Calculated properties

Task: estimate the GAM result for Au_Co in hexagonal MnCoGe (1 in every 12 substituted).
Answer: density of states within about 0.4 eV of the Fermi energy 0.652 states/eV per atom, spin polarization ratio near the Fermi energy -36.96 % and highest spin magnetic moment among all atomic sites 3.568 μ_B

Q: What does DFT-HSE06 give for the (110) surface of RuRhAlSi (space group F-43m) (4.2 Å film)?
A: The calculated band gap E_g is 0.00 eV.

Q: What does DFT-PBEsol give for a (100) film of intermetallic Ti2MoAl3 (thickness t ≈ 8 Å (ordered-cell indices), Si substitution at the outermost Al sites)?
A: The mean nearest-neighbour distance is 2.587 angstrom, the separation of the outermost nuclei along the surface normal is 6.087 angstrom and the first-neighbor distance from a substitutional site to the film's host atoms is 2.591 angstrom.

Task: estimate the rMS-RPBEl result for In_Sn in intermetallic Ca2Pt2Sn (space group C2/m) (1 in every 6 substituted).
Answer: density of states within about 0.4 eV of the Fermi energy 0.452 states/eV per atom

Q: What does DFT-PBEsol give for Cd_Y in y-Y2Si2O7 (1 in every 8 substituted)?
A: The M_tot per cell is 1 μ_B and the highest spin magnetic moment among all atomic sites is 0.140 μ_B.

Q: What does DFT-r2SCAN give for neutral V_Se in BaYAgS2Se (space group Cmcm) (supercell size: 36 atoms)?
A: The average nearest-neighbor outward relaxation at the defect site is -0.218 angstrom and the largest atomic shift in the host crystal is 0.798 angstrom.

Q: What does r2SCAN+D3(BJ) give for a neutral Br vacancy in Al2S2ClBr (space group Cm) (36-atom cell)?
A: The calculated largest spacing between adjacent energy levels near the Fermi level is 1.872 eV and the calculated electronic gap between occupied and empty levels is 1.872 eV.

Task: estimate the DFT-r2SCAN result for Pd2Sn4Sb (palladium tin antimonide) (space group R-3m).
Answer: cell parameter a 4.501 angstrom and length of lattice vector c 28.88 angstrom

Q: What does DFT-r2SCAN give for CuZnP2O7 (space group C2/c)?
A: The net magnetization is 0.09 μB per atom.

Q: What does DFT-PBEsol give for Zn6Te5Se (space group I222)?
A: The median of the optical transition energies is 3.480 eV and the ΔH_mix relative to ZnTe (P6422) and ZnSe (P6422) is 8.042 meV/atom.

Task: estimate the DFT-PBEsol result for Sn_Al (site 6 of 6) in GaAl6P2As5 (space group R3m) (1 in every 18 substituted) (remark: doubtful).
Answer: M_tot per cell 0.351 μ_B and highest spin magnetic moment among all atomic sites 0.050 μ_B

As measured, NiTe (P63/mmc) has a formation enthalpy of -38 kJ/mol (298 K).
Q: What does DFT-PBEsol give for NiTe (nickel telluride) (space group I4/m)?
A: The enthalpy of formation is -0.20 eV per atom.

Task: estimate the PET-OMat-S+D3(BJ) (machine-learned potential) result for Sb2Se3 (space group C2/m).
Answer: isotropic shear modulus μ (Hill approximation) 20.07 GPa, Young's modulus E in the Hill approximation 51.70 GPa and VRH Poisson's ratio 0.288

Task: estimate the DFT (LDA) result for the (0 0 1) facet of intermetallic CrAl12 (space group Im-3) (3.7-Å-thick slab).
Answer: workfunction 3.96 eV

Q: What does PBEsol+DMFT give for BaNi2Sn2O7 (space group I4/mmm) (remark: not the ground state)?
A: The largest local d moment surviving at long times in the paramagnet is 1.886 μ_B and the largest instantaneous d-electron local moment is 1.916 μ_B.

Q: What does DFT-HSE06 give for ZrIn2 (space group I41/amd)?
A: The calculated band gap E_g is 0.00 eV.